{"compound": "ordered Hf0.5Ti0.5Ge0.5Si0.5O4", "space_group": "Pm, monoclinic", "method": "PBE0", "remark": "doubtful: it includes the strain energy of another functional's geometry", "alloy formation enthalpy from the Pm parent compounds HfGe2SiO8 and HfTi2SiO8 [meV/atom]": -1.921}